## SrGe$_{2}$VO$_{6}$ (C2/c), element: V
r2SCAN+U results
V$_{zz}$(V): -0.35 10²¹ V/m²
vanadium quadrupole asymmetry parameter: 0.95
C$_{Q}$(⁵¹V): 0.44 MHz
highest ⁵¹V NQR frequency: 0.09 MHz